DFT results

With r2SCAN+U shifted to the HSE06 gap, we obtain for NaLiUBr₆ [P-31c] a n(0) of 1.81, a clamped-ion dielectric permittivity ε(∞) of 3.29, an index of refraction at 589 nm of 1.86, a birefringence in the long-wavelength limit of 0.019, a birefringence Δn at 589 nm of 0.022 and an Abbe coefficient of 25. With r2SCAN, we obtain for LiBaPd₂Ge₂ [P-3m1] a perceptual lightness L* of 81, a CIE a* of -10, a b* value of 14 and a CIELAB chroma C* of 17. Calculations on Ag2PdAuI6 [P-1] with r2SCAN+rVV10 yield a nearest-neighbour Pd–I distance of 2.63 Å, a nearest-neighbour Au–I distance of 2.71 Å and a nearest-neighbour Ag–I distance of 2.90 Å. Calculations on Ti₄NbIn₅ [P4/mmm] with r2SCAN yield a shear modulus G of 60.9 GPa, an elastic modulus of 152 GPa, a Poisson's coefficient ν of 0.25, a mass density of 7.41 g/cm3, an incompressibility K of 99.6 GPa and a universal anisotropy index A^U of 0.66.